Calculated properties

rock-salt EuS by r2SCANh => spin magnetic moment of Eu 6.86 μB
EuSe<sub>2</sub> (I4/mcm) by GGA-PBE => spin magnetic moment of Eu 6.73 μB
Eu<sub>3</sub>In<sub>2</sub>P<sub>4</sub> (Pnnm) by r2SCANh => spin magnetic moment of Eu 6.88 μB
EuCd<sub>2</sub>P<sub>2</sub> (P-3m1) by vdW-DF3-opt2 => spin magnetic moment of Eu 6.74 μB